crystal & space group & case & method & remark & result \\
\hline
MgHgZnSe3 & P3m1 & - & r2SCANh & - & computed smallest direct gap 1.274 eV \\
Sr2LuAsO6 & C2/m & - & r2SCAN+D3(BJ)-ATM & doubtful: it includes the strain energy of another functional's geometry & formation energy -2.92 eV per atom \\
MgCdZn$_2$Se$_4$ & No. 38 & - & r²SCAN & - & hole mass (harmonic mean over directions) 0.341 m_e \\
ZrNi$_2$Si$_2$ & No. 69 & - & GGA-PBEsol & - & density of states within about 0.4 eV of the Fermi level 0.607 states/eV per atom \\
SiP (silicon phosphide) & No. 164 & under biaxial strain of -1% in the (0001) plane & rev-vdW-DF2 & - & energy relative to the unstrained cell 2.423 meV/atom; mean in-plane stress, positive in tension -1.891 GPa \\
Ca$_3$GaO & No. 221 & under biaxial strain of -1.6% in the (001) plane & TM & - & density of states within about 0.2 eV of the Fermi level 0.660 states/eV per atom \\
Pb2Sn2TeSSe2 & Pm & - & r²SCAN & - & computed band gap 0.26 eV \\
CaCd$_2$Sb$_2$ & No. 164 & under an applied pressure of 8 GPa & HSE & - & computed band gap 0.79 eV \\
SbP$_3$ & No. 1 & - & rVV10 & - & density of states within about 0.4 eV of the Fermi level 0.225 states/eV per atom; highest zone-centre vibration of the computed cell 389.4 cm⁻¹ \\
Zr$_2$ScPt$_3$Pd$_3$In$_3$ & No. 44 & - & r²SCAN & - & density 11.49 g/cm³; mean distance to the nearest neighbour 2.831 Å; lattice constant a 4.666 Å; lattice constant b 13.99 Å; lattice constant c 6.538 Å; mean distance from Sc to its 8 nearest neighbours 2.869 Å \\
SrCaMgSe$_3$ & No. 15 & - & r²SCAN & - & lowest optical phonon at the zone centre (negative if imaginary) -68.53 cm⁻¹ \\
LaRh2GaGe & I4mm & - & GGA-PBEsol & - & formation energy -0.89 eV per atom \\